Calculated properties

orthorhombic Sr$_{3}$Ni$_{2}$Si$_{3}$ (Cmcm) | DFT-r2SCAN | Sr 4d contribution to N(E$_{F}$) in states per eV per Sr atom 0.51 | Ni 3d contribution to N(E$_{F}$) in states per eV per Ni atom 0.50 | Si 3p contribution to N(E$_{F}$) in states per eV per Si atom 0.56
tetragonal Sc$_{3}$Rh$_{5}$Pd$_{2}$P$_{2}$ (I4/mmm) | DFT-r2SCAN | Sc 3d contribution to N(E$_{F}$) in states per eV per Sc atom 0.48 | Rh 4d contribution to N(E$_{F}$) in states per eV per Rh atom 0.51 | Pd 4d contribution to N(E$_{F}$) in states per eV per Pd atom 0.15 | P 3p contribution to N(E$_{F}$) in states per eV per P atom 0.27
tetragonal BaMg$_{2}$InSi (I4mm) | DFT-r2SCAN | Ba 5d contribution to N(E$_{F}$) in states per eV per Ba atom 0.38 | In 5s contribution to N(E$_{F}$) in states per eV per In atom 0.016 | In 5p contribution to N(E$_{F}$) in states per eV per In atom 0.67 | Si 3p contribution to N(E$_{F}$) in states per eV per Si atom 0.17
NiGa2 (Fm-3m) | DFT-r2SCAN | Ni 3d contribution to N(E$_{F}$) in states per eV per Ni atom 0.40 | Ga 4s contribution to N(E$_{F}$) in states per eV per Ga atom 0.049 | Ga 4p contribution to N(E$_{F}$) in states per eV per Ga atom 0.31
tetragonal Mg$_{4}$In$_{4}$Ga (I4/mmm) | DFT-r2SCAN | In 5s contribution to N(E$_{F}$) in states per eV per In atom 0.12 | In 5p contribution to N(E$_{F}$) in states per eV per In atom 0.37 | Ga 4s contribution to N(E$_{F}$) in states per eV per Ga atom 0.081 | Ga 4p contribution to N(E$_{F}$) in states per eV per Ga atom 0.40
hexagonal V$_{5}$Si$_{3}$N (P6$_{3}$/mcm) | DFT-r2SCAN | V 3d contribution to N(E$_{F}$) in states per eV per V atom 1.06 | Si 3p contribution to N(E$_{F}$) in states per eV per Si atom 0.049 | N 2p contribution to N(E$_{F}$) in states per eV per N atom 0.070
monoclinic Sc$_{4}$BBr$_{5}$ (C2/m) | DFT-r2SCAN | Sc 3d contribution to N(E$_{F}$) in states per eV per Sc atom 1.00 | B 2p contribution to N(E$_{F}$) in states per eV per B atom 0.053 | Br 4p contribution to N(E$_{F}$) in states per eV per Br atom 0.033
rhombohedral Sc$_{2}$Mn$_{2}$Ni$_{15}$ (R$\bar{3}$m) | DFT-r2SCAN | Sc 3d contribution to N(E$_{F}$) in states per eV per Sc atom 0.41 | Mn 3d contribution to N(E$_{F}$) in states per eV per Mn atom 0.33 | Ni 3d contribution to N(E$_{F}$) in states per eV per Ni atom 0.87
orthorhombic La$_{3}$Pd (Cmcm) | DFT-r2SCAN | La 5d contribution to N(E$_{F}$) in states per eV per La atom 1.29 | La 4f contribution to N(E$_{F}$) in states per eV per La atom 0.12 | Pd 4d contribution to N(E$_{F}$) in states per eV per Pd atom 0.15
tetragonal Sc$_{4}$PdZn$_{3}$ (P4/mmm) | DFT-r2SCAN | Sc 3d contribution to N(E$_{F}$) in states per eV per Sc atom 1.03 | Pd 4d contribution to N(E$_{F}$) in states per eV per Pd atom 0.16 | Zn 3d contribution to N(E$_{F}$) in states per eV per Zn atom 0.020
monoclinic HfAuZn$_{11}$ (C2/m) | DFT-r2SCAN | Hf 5d contribution to N(E$_{F}$) in states per eV per Hf atom 0.89 | Au 5d contribution to N(E$_{F}$) in states per eV per Au atom 0.044 | Zn 3d contribution to N(E$_{F}$) in states per eV per Zn atom 0.006
hexagonal La$_{2}$Mn$_{12}$P$_{7}$ (P$\bar{6}$) | DFT-r2SCAN | La 5d contribution to N(E$_{F}$) in states per eV per La atom 0.51 | La 4f contribution to N(E$_{F}$) in states per eV per La atom 0.11 | Mn 3d contribution to N(E$_{F}$) in states per eV per Mn atom 0.68 | P 3p contribution to N(E$_{F}$) in states per eV per P atom 0.086
V2Mn3CoGa2 (R3m) | DFT-r2SCAN | V 3d contribution to N(E$_{F}$) in states per eV per V atom 0.58 | Mn 3d contribution to N(E$_{F}$) in states per eV per Mn atom 0.36 | Co 3d contribution to N(E$_{F}$) in states per eV per Co atom 0.53 | Ga 4s contribution to N(E$_{F}$) in states per eV per Ga atom 0.029 | Ga 4p contribution to N(E$_{F}$) in states per eV per Ga atom 0.25
HfTaMn (Imma) | DFT-r2SCAN | Hf 5d contribution to N(E$_{F}$) in states per eV per Hf atom 0.61 | Ta 5d contribution to N(E$_{F}$) in states per eV per Ta atom 0.54 | Mn 3d contribution to N(E$_{F}$) in states per eV per Mn atom 0.84
trigonal Hf$_{3}$VGa$_{2}$N$_{2}$ (P3m1) | DFT-r2SCAN | Hf 5d contribution to N(E$_{F}$) in states per eV per Hf atom 0.43 | V 3d contribution to N(E$_{F}$) in states per eV per V atom 0.53 | Ga 4s contribution to N(E$_{F}$) in states per eV per Ga atom 0.009 | Ga 4p contribution to N(E$_{F}$) in states per eV per Ga atom 0.12 | N 2p contribution to N(E$_{F}$) in states per eV per N atom 0.041
orthorhombic Sc$_{5}$Bi (Cmmm) | DFT-r2SCAN | Sc 3d contribution to N(E$_{F}$) in states per eV per Sc atom 0.92 | Bi 6s contribution to N(E$_{F}$) in states per eV per Bi atom 0.005 | Bi 6p contribution to N(E$_{F}$) in states per eV per Bi atom 0.094